DFT results

* unsupported (001) nanosheet comprising 6 cationic layers of orthorhombic Pca21-ZrO2, polar axis c, 1×2 cell, with 1 × (OH⁻ added on the positive face and H⁺ added on the negative face) per 53 Å² cell: LDA on r²SCAN+rVV10 geometries (remark: not checked against measurements; sensitive to the arrangement of H) E_vac(P+ face) − E_vac(P− face) 1.17 eV
* unsupported (011) nanosheet comprising 12 cationic layers of orthorhombic Pca21-Hf0.5Zr0.5O2, polar axis c, Hf and Zr in alternate planes, with 1 × (OH⁻ added on the positive face and H⁺ added on the negative face) per 37 Å² cell: r²SCAN+rVV10 (remark: not checked against measurements; sensitive to the arrangement of H) E_vac(P+ face) − E_vac(P− face) 1.38 eV
* unsupported (001) nanosheet comprising 6 cationic layers of orthorhombic Pca21-HfO2, polar axis c, with 1 H2O taken up on each face per 26 Å² cell, faces named by its polarization as cut: r²SCAN on r²SCAN+rVV10 geometries (remark: not checked against measurements; the film left that phase as it relaxed, and what it became depends on the search; sensitive to the arrangement of H) E_vac(P+ face) − E_vac(P− face) 0.00 eV